Mg3Y3Ir2Au in P-62m; MACE-MPA-0 (machine-learned potential); second-order elastic constant C44 49.96 GPa; νH 0.310; longitudinal sound speed in the polycrystalline material 4.107 km s⁻¹; isotropic aggregate VS 2.155 km s⁻¹; θD from elastic constants 258.7 K
Cu4Hg2Sn2SeSTe6 in Cm; DFT (LDA) (remark: doubtful: it includes the strain energy of another functional's geometry); formation energy referenced to the Cm phases of Cu2HgSnSeTe3 and Cu2HgSnSTe3 0.813 meV per atom
Ti3RuZn2, (101)-oriented film, t_film ≈ 9 Å, surface ∥ parent {310}_cubic, outermost Ti → Hf; DFT (PBEsol); WF 3.9 eV
Sc4Sb3Te in Cmmm; LDA (VWN); DOS within ~0.4 eV of EF 0.392 states/eV per atom
La3NiSn in P63/mmc, (10-10) surface, 6.4 Å film; PBEsol+DMFT; maximum long-time d-shell magnetic moment in the paramagnetic phase 0.054 Bohr magnetons; instantaneous d-shell moment (maximum over sites) 1.038 Bohr magnetons; ratio of the quasiparticle effective mass to the band mass 1.033
Zr3O2, (10-11) film, about 12 Å thick; DFT (PBEsol); DOS within ~0.2 eV of EF 0.543 states/eV per atom
Mg3Y3Ir2Al in P31m, Co substituting for Ir, 1 in 6; r2SCAN+rVV10; DOS within ~0.4 eV of EF 0.613 states/eV per atom
orthorhombic perovskite ytterbium orthochromite, fluorine substitutional on oxygen (5-fold site), 1 of 24 replaced; DFT (PBEsol) (remark: 4f levels left out); theoretical maximum gap around the Fermi energy 0.913 eV; theoretical HOMO-LUMO gap 0.000 eV